First-principles data

According to r2SCAN, copper interstitial at the In-core Lomer edge dislocation in indium(III) phosphide (InP) in F-43m, no. 216 (Burgers vector 1/2⟨110⟩, line along ⟨110⟩, glide plane (001), core structure: 5/7 ring, one defect per 16.7 Å of line) (remark: the crystal between the cell's cores is strongly sheared) has a dNN(Cu) at the dislocation core, q = +1 of 2.31 Å, a Löwdin charge on Cu at the dislocation core in charge state +1 of 0.80 e, a lowest-energy site to core center distance (q = +1) of 4.9 Å and an excess Voronoi volume, in the undecorated dislocation core, of the lowest-energy site for defect charge +1 of -3.8 %. According to HISS, a native B interstitial in c-boron nitride (M_tot = 0 μ_B at q = +1, M_tot = 1 μ_B at q = 0, metastable state at q = 0) has a ΔQ (+1/0) of 0.85 amu^½ Å and a max. atomic displacement, +1/0 of 0.19 Å. At the PBEsol + Landauer transport level, N at the Σ17 [001] (530) STGB in W (bcc) (interstitial impurity, 1.14 impurity atoms per nm²) (remark: the same calculation in r2SCAN missed its lab check on pure metals' clean boundaries; may not be converged) shows a ΔγGB (specific resistance change from the clean GB) of -0.010 fΩ m², an area-specific resistance of 1.39 fΩ m², a mean electron reflectance of 56.2 % and a ballistic Landauer conductance per unit area of 0.4038 ×10¹⁵ S/m². At the PBEsol ΔSCF on r2SCAN geometries level, an O atom (bonded to 1 W at 1.96 Å and 2 Hf at 2.04 to 2.36 Å; 2.4 Å from the defect's centre; 2.2 Å into the monoclinic HfO2(010) from the electrode's outer plane) at interstitial O (1.3 Å outside the electrode's outer plane) in a stack of monoclinic HfO2(010) between W(110) electrodes with 5.6 more O per nm² (remark: atoms' shifts narrowly missed their lab check; one small model of the interface; the shift's zero is unsure by a few tenths of an eV) shows an O 1s binding energy minus its mean over atoms 3 to 5.5 Å from the metal in monoclinic HfO2(010) without the defect of -0.88 eV, an O 1s ΔBE, initial-state part (ref. mean line 3–5.5 Å from the metal in defect-free m-HfO2(010)) of -0.30 eV and a final-state (screening) component of the O 1s binding-energy shift with respect to the mean peak position 3–5.5 Å from the metal in monoclinic HfO2(010) without the defect of -0.58 eV.